SrPbTe2 (strontium lead telluride) (P4/mmm); WC (remark: doubtful: it includes the strain energy of another functional's geometry); enthalpy of mixing ΔH_mix from the Fm-3m end members SrTe and PbTe: 15.49 meV per atom
SrPb3Te4 (strontium lead telluride) (Pm-3m); DFT-LDA (remark: doubtful: it includes the strain energy of another functional's geometry); enthalpy of mixing ΔH_mix from the Fm-3m end members SrTe and PbTe: 16.06 meV per atom